Simulation summary

H-covered Si(001)-2×1 with rebonded SB steps, reaction SiH2(g) + H* → SiH3* (insertion in a surface bond) at a surface Si atom that is rebonded to a step, surface supercell of 4.73 nm² by r2SCAN+rVV10 (remark: a structure isn't fully relaxed) => zero-point correction to the reaction energy (from the separated reactants to the product) 0.15 eV
low-density amorphous InGaZnO₄ (4.75 g/cm³), O atom (bonded to 2 In and 1 Ga; 3.30 Å from the defect) at an O vacancy holding two H (charge +2; as one H on metal and a hydroxyl; the missing O was bonded to 2 In, 1 Ga and 1 Zn; nearest metals Ga at 1.9 Å, In at 2.2 Å, In at 2.6 Å, Zn at 2.6 Å and Zn at 3.5 Å) by HSE06 on r2SCAN geometries (remark: such values missed their lab check; a learned potential made the glass) => quadrupole coupling C_Q of ¹⁷O -5.65 MHz
freestanding (011)-oriented ZrO₂ thin film 4 cation layers thick, cut from the ferroelectric orthorhombic Pca2_1 phase, polar axis along c, 3 H₂O adsorbed on each surface and 1 H⁺ transferred from the positive to the negative surface per 38 Å² cell by LDA on r2SCAN+rVV10 geometries (remark: not checked against measurements; rough, as the bare film leaves this phase) => energy change from the bare film (per cell, taking up H2O, negative if favorable) -8.530 eV
SiH₂Cl₂ + AlH₃ → SiH₃Cl + AlH₂Cl (gas-phase ligand exchange) by ωB97X-D3(BJ) => Si-H distance (new bond in the first product) 1.48 Å, Si-H Mayer bond order (new bond in the first product) 0.95, Hirshfeld charge on the Si in the first product 0.34 e, Al-Cl distance (new bond in the second product) 2.10 Å, Al-Cl Mayer bond order (new bond in the second product) 1.18, Hirshfeld charge on the Al in the second product 0.52 e
CHCHCHCHCHCHCHCH_ads on copper (111) by RPBE//rev-vdW-DF2 (remark: the same calculation in rev-vdW-DF2 missed its lab check) => formation energy (against CH4(g) and H2(g)) 12.92 eV
pristine Ru(0001) surface, reaction Et* + H* → C2H6 (ligand's removal by adsorbed hydrogen; following C2H6 → Et* + H*), surface supercell of 1.01 nm² by r2SCAN+rVV10 (remark: not checked against measurements) => activation barrier 0.96 eV, reverse barrier (from the adsorbed products) 0.60 eV
clean (100) surface of TiN, reaction [C4H4N]* + Ru(tmm)(CO)3 → [C4H4N]Ru(tmm)(CO)2* + CO (Ru(tmm)(CO)3 = tricarbonyl(trimethylenemethane)ruthenium) at a full inhibitor layer of pyrrole (bound by pyrrole → C4H4N* + ½ H2; 3.9 per nm²), less one molecule per cell,, supercell area of 1.78 nm² by rev-vdW-DF2//r2SCAN+rVV10 (remark: not checked against measurements; an unconfirmed saddle) => transition-state energy (relative to the separated reactants) 0.83 eV, activation barrier (from the adsorbed state) 1.69 eV
CH₄ adsorbed on the bare (111) facet of Pt, undissociated, 0.94 molecules/nm² by r2SCAN+rVV10 (remark: this method missed its lab check) => adsorption energy (negative if bound) -0.21 eV